[PET-MAD-S 1.6 (machine-learned potential)] In5As4Sb (space group R3m): volume = 30 Å3/atom
[DFT-PBEsol] Cu₂AuAg₆Sn₃ (space group C2/m, monoclinic): volume = 17 Å3/atom